When AlH(CH$_3$)$_2$* → AlH(CH$_3$)* + CH$_3$* on CH$_3$-precovered (8.6 nm⁻²) Al/Sc-terminated Al$_3$Sc(111) (surface cell area 1.16 nm²) is calculated with rev-vdW-DF2 (remark: this method missed its lab check on clean surfaces' barriers), the activation barrier from the adsorbed reactant is 1.50 eV and the energy of the transition state relative to the gas-phase reactant is 0.92 eV.